Simulation summary

* Ga₃ZnLa₃ [C2/m, monoclinic]: r2SCAN lanthanum 5d density of states at the Fermi energy per eV per lanthanum atom 0.76, lanthanum 4f density of states at the Fermi energy per eV per lanthanum atom 0.076, zinc 3d density of states at the Fermi energy per eV per zinc atom 0.010, gallium 4s density of states at the Fermi energy per eV per gallium atom 0.017, gallium 4p density of states at the Fermi energy per eV per gallium atom 0.37
* Sn₂KCs₂Cl₇ [I4/mmm, tetragonal]: r²SCAN+rVV10 distance to the convex hull 73 meV atom⁻¹, cohesion energy 3.29 eV atom⁻¹, ρ_calc 3.14 g/cm3, SOC-corrected formation energy -1.740 eV atom⁻¹
* CrTlKO₄ [Cmcm, orthorhombic]: r2SCAN energy separation between the two highest valence bands 0.62 eV
* Ir₆SrSi₄ [P6̄m2, hexagonal]: r2SCAN occupation n_5d per Ir atom 8.1, iridium 5d band centre (filled states only, Fermi level at zero) -3.35 eV, occupation n_3p per Si atom 2.8, silicon 3p band centre (filled states only, Fermi level at zero) -4.82 eV
* ScPdCuO₄ [Imma, orthorhombic]: r2SCAN E_form -1.69 eV atom⁻¹
* ZnCr₄GeN₂ [P6̄m2, hexagonal]: r2SCAN occupation n_4p per Ge atom 2.8, germanium 4p band centre (filled states only, Fermi level at zero) -4.28 eV, occupation n_2p per N atom 4.2, nitrogen 2p band centre (filled states only, Fermi level at zero) -5.71 eV
* InZnF₅ [C2/c, monoclinic]: r2SCAN occupation n_2p per F atom 5.7, VBM-referenced center of mass of the occupied F 2p partial DOS -2.49 eV
* AlAu₂Y [R3̄m, rhombohedral]: r2SCAN unscreened free-electron (Drude) plasma energy 6.39 eV, lowest of the three principal unscreened plasma energies 5.19 eV, lowest plasmon energy 2.50 eV, width Δ(ħω) of the transparency band above the plasmon 0.00 eV, −ε′/ε″ (633 nm) 1.1, solar absorptance of an opaque sample 32 %
* Y4NiAl3 [P4/mmm]: r2SCAN DOS at the Fermi level 0.35 per eV per atom
* NpInRbCl₆ [P4₂nm, tetragonal]: r²SCAN+U occupation n_4p per Rb atom 6.0, VBM-referenced center of mass of the occupied Rb 4p partial DOS -9.51 eV, occupation n_5s per In atom 1.9, VBM-referenced center of mass of the occupied In 5s partial DOS -1.64 eV, occupation n_5p per In atom 0.7, occupation n_6d per Np atom 2.1
* SrMg5Sb4 [P-3m1]: r²SCAN+rVV10 mh (∥ ab) 0.91 mₑ, hole eff. mass (c direction) 0.14 mₑ
* BaThP₂O₈ [C2/c, monoclinic]: r2SCAN hole effective mass along the b axis 4.1 mₑ, hole effective mass at 3° from the c axis 5.2 mₑ, hole effective mass at 3° from the normal to the bc plane 28 mₑ